Calculations on a surface W atom (bonded to H and 10 W, and to Si of the adsorbate; level with the adsorbate-free surface's top heavy atom; one of 2 alike) beside reacted SiH3(NiPr2) (split into C6H16NSi (on W) and H (on W)) on bare W(110) (coverage 0.88 per nm²) with r²SCAN on r²SCAN+rVV10 geometries (remark: other products may be lower) yield a net Bader charge of the tungsten atom in the ground state of 0.14 e and a Q<sub>Bader</sub> of W (final state, incl. core-hole charge) of -0.50 e.